{"formula": "C10H2F4", "sg": "P21/c", "xc": "HSE06 hybrid DFT", "calculated smallest valence-to-conduction band separation at the same k-point [eV]": 3.98, "calculated energy gap including spin-orbit interaction [eV]": 3.71}